Computed values

| formula | space group | method | net moment [μB/atom] |
|---|---|---|---|
| V₂Ni₇Ge | C2/m, no. 12 | DFT (r2SCAN) | 0.00 |